(Sr, Ti)-codoped w-GaN with Sr on 12.5% and Ti on 12.5% of cation sites, cell and ions relaxed to zero stress, single Ga36Sr6Ti6N48 SQS cell
functional: DFT (LDA)
remark: not checked against measurements
κ⊥ (static, perpendicular to c, fixed strain): 12.33
static relative permittivity εr along c at constant strain: 13.94